Compound	Case	Functional	Remark	Substitution energy (Ru taken from solid Ru, Si returned to solid Si) [eV]
Ru in place of one Si atom 5.4 Å below the Si-terminated C49-TiSi2(021) surface	axes a < c < b	rev-vdW-DF2	this method missed its lab check on pure metals; the real surface would probably be partly covered by its own adatoms	1.26